Calculated properties

compound; symmetry; system; method; remark; result
orthorhombic RuIrCo4; #38; (0 1 0) surface plane, film thickness 6.5 Å; DFT-HSE06; -; largest spin moment on one atom 2.187 μB
rhombohedral Y3In3ZrTe8; #166; La substitutional on Y, 1 out of 6; DFT-HSE06; -; calculated gap between filled and empty levels 0.016 eV
hexagonal Sc2CoAl3; #194; (10-10) surface plane, film thickness 9.1 Å; EV93; -; density of states within about 0.2 eV of the Fermi level 0.687 states/eV per atom
cubic TiNi2Al; #225; (1 1 0) surface plane, film thickness 8.2 Å; DFT-PBEsol; -; surface energy 2.04 J/m²
CaGeO3 wollastonite; -; Sn substitutional on Ge (site 2 of 3), 1 out of 6; DFT-r2SCAN; -; substitution energy 1.51 eV
monoclinic ordered Zr0.25Ti0.75Se3; #8; -; r²SCAN+D3(BJ); -; volume 22.2 Å³ per atom
hexagonal LuIrAl; #189; -; DFT-r2SCAN; -; formation energy -1.02 eV per atom
SrPd12; Immm; Cu substituting for Pd (site 2 of 3), 1 in 24; DFT-HSE06; -; substitution energy -0.31 eV
monoclinic Hf2Zr4TiN7; #8; neutral N vacancy defect (site 4 of 7), pure-element reservoirs, 42-atom supercell; DFT-HSE06; doubtful: it includes the strain energy of another functional's geometry; formation energy 2.82 eV
cubic La2Ir2O7; #227; S substitutional on O (next to 4 La), 1 out of 28; DFT-PBEsol; doubtful: the cell isn't fully relaxed; substitution energy 6.68 eV
Y2ZnAl; P4/mmm; -; HSE12+SOC; -; "density of states within about 0.2 eV of the Fermi level 0.384 states/eV per atom; mean Fermi velocity 5.168 10⁵ m/s"
chalcopyrite BeGeN2; -; -; DFT-HSE06; -; formation energy -0.68 eV per atom